fcc Ir Σ3(112)[1-10] symmetric tilt GB with N solute, interstitial, 5.52 solute atoms per nm²; r²SCAN + Landauer transport (remark: this method missed its lab check on pure metals' clean boundaries; the solute changed the boundary's structure; may not be converged); added area-specific resistance vs. the undoped boundary: 0.1 fΩ m²; resistance-area product: 0.674 fΩ m²; average reflection probability R: 57.4 %; Landauer conductance per unit cross-sectional area: 0.8513 ×10¹⁵ S/m²
Ru at the Σ = 5 (210)[001] symmetric tilt grain boundary in bcc W, substituting for W, 1.11 solute atoms per nm²; PBEsol + spin-orbit coupling + Landauer transport (remark: the same calculation in r2SCAN missed its lab check on pure metals' clean boundaries; may not be converged); added area-specific resistance vs. the undoped boundary: -0.030 fΩ m²; resistance-area product: 1.56 fΩ m²; average reflection probability R: 55.2 %; Landauer conductance per unit cross-sectional area: 0.3543 ×10¹⁵ S/m²
MnP-type NiSi (011) twin boundary with Ti in place of Ni, 3.01 solute atoms per nm²; LAK + Landauer transport (remark: the same calculation in r2SCAN missed its lab check on pure metals' clean boundaries; the functionals differ widely on the added resistance; may not be converged); added area-specific resistance vs. the undoped boundary: -0.22 fΩ m²; resistance-area product: 1.66 fΩ m²; average reflection probability R: 48.2 %; Landauer conductance per unit cross-sectional area: 0.2899 ×10¹⁵ S/m²
Zn at the Σ3 (112)[1-10] symmetric tilt grain boundary in fcc Rh, substituting for Rh, 2.83 solute atoms per nm²; PBEsol + Landauer transport (remark: the same calculation in r2SCAN missed its lab check on pure metals' clean boundaries; may not be converged); added area-specific resistance vs. the undoped boundary: 0.109 fΩ m²; resistance-area product: 0.494 fΩ m²; average reflection probability R: 53.2 %; Landauer conductance per unit cross-sectional area: 1.077 ×10¹⁵ S/m²
F at the Σ3 (112)[1-10] symmetric tilt grain boundary in fcc Cu, substituting for Cu, 1.6 solute atoms per nm²; PBEsol + Landauer transport (remark: the same calculation in r2SCAN missed its lab check on pure metals' clean boundaries; may not be converged); added area-specific resistance vs. the undoped boundary: 0.149 fΩ m²; resistance-area product: 0.253 fΩ m²; average reflection probability R: 22.2 %; Landauer conductance per unit cross-sectional area: 0.8771 ×10¹⁵ S/m²